Simulation summary

PBE predicts that MgZn3Cd2O6 (space group Cm) has an average nearest-neighbor distance around Zn (CN = 4) of 2.011 Å and an average nearest-neighbor distance around Cd (CN = 4) of 2.208 Å.
PBE predicts that beta-Zn2P2O7 has an average nearest-neighbor distance around Zn (CN = 4) of 2.063 Å.
PBE predicts that CdMgZn3O5 (space group Cm) has an average nearest-neighbor distance around Zn (CN = 4) of 2.009 Å and an average nearest-neighbor distance around Mg (CN = 4) of 1.990 Å.
PBE gives ZnCd3SSeTe2 (space group Pmm2) an average nearest-neighbor distance around Zn (CN = 4) of 2.606 Å.
r²SCAN gives Mg2Zn3CdO6 (space group Cm) an average nearest-neighbor distance around Zn (CN = 4) of 1.986 Å and an average nearest-neighbor distance around Cd (CN = 4) of 2.168 Å.
PBE gives Mg3ZnSi4N8 (space group P1) an average nearest-neighbor distance around Zn (CN = 4) of 2.082 Å.
PBE gives Mg2ZnCdSn4O12 (space group Pm) an average nearest-neighbor distance around Zn (CN = 4) of 2.056 Å and an average nearest-neighbor distance around Cd (CN = 4) of 2.259 Å.
PBEsol gives CdMg2ZnTe4 (space group Pm) an average nearest-neighbor distance around Zn (CN = 4) of 2.661 Å and an average nearest-neighbor distance around Mg (CN = 4) of 2.784 Å.